Calculated properties

SrCuMnSe3 [P21/m] by r²SCAN -> enthalpy of formation -1.12 eV/atom
TiCo8 [I4/mmm] by WC (remark: doubtful) -> DOS near E_F (about ±0.4 eV) 1.128 states/eV per atom, spin polarization around the Fermi energy -60.34 %, largest single-site spin moment (m_max) 1.450 μ_B
HfPdZn4 [P4/mmm], (101) surface, 11.5 Å film by LDA -> DOS near E_F (about ±0.2 eV) 0.532 states/eV per atom
Ga3NPAs [Cm], sulfur substitutional on arsenic (site 1 of 2), 1/6 substitution by HSE -> DOS near E_F (about ±0.4 eV) 0.080 states/eV per atom
Sc2CuSe [Cmcm], (001) surface, 11.6 Å film by HISS -> workfunction 3.21 eV
La2InGa [P4/mmm], (110) face, t_film = 8.0 Å by GGA-PBEsol -> DOS near E_F (about ±0.2 eV) 1.050 states/eV per atom
IrCo4Pt [P-3m1] by r²SCAN -> magnetic moment per atom 1.40 μ_B/atom
ScHf5Si4 [P4/m], neutral silicon vacancy, 40-atom supercell, elemental reference states by SevenNet-l3i5 (machine-learned potential) -> defect formation enthalpy ΔH_f 2.73 eV
MgIrP [P-62m] by SevenNet-l3i5 (machine-learned potential) (remark: doubtful: it relaxed to a cell whose proportions differ from the given one's by over 8%) -> elastic modulus C11 255.4 GPa, elastic modulus C12 135.0 GPa, elastic modulus C13 122.2 GPa, elastic modulus C33 185.0 GPa, elastic modulus C44 -40.33 GPa
YAu2Al2 [I4/mmm], (100) surface, 4.1 Å film by HSE (remark: doubtful: it includes the strain energy of another functional's geometry) -> surface energy σ 1.40 J/m2
CaPd4Bi2 [P42/mnm], strontium substitutional on calcium, 1/4 substitution by r²SCAN -> a-axis lattice constant 8.182 Å, unit-cell edge length c 4.371 Å, average nearest-neighbor distance at the 18-coordinate dopant site 3.565 Å, change in cell volume per atom 0.771 %
TiSn3S2Se6, Te substituting for S (next to 2 Sn and 1 Ti) in a sheet, 12.5% Te by HSE -> calculated maximum gap around the Fermi energy 0.746 eV, calculated occupied-unoccupied gap 0.746 eV
Sr2Au4ZnGe3 [P-4m2], neutral germanium vacancy (4-fold site), 30-atom supercell by r²SCAN+SOC -> DOS near E_F (about ±0.4 eV) 0.409 states/eV per atom
TiPd3 [I4/mmm], gold substitutional on palladium (site 2 of 2), 1/24 substitution by vdW-DF-cx -> DOS near E_F (about ±0.4 eV) 0.618 states/eV per atom
Ta2CN [Cmc21] by HISS -> calculated band gap 0.00 eV
CoNiCu3 [I4mm], (110) face, t_film = 5.3 Å by GGA-PBEsol -> workfunction 4.81 eV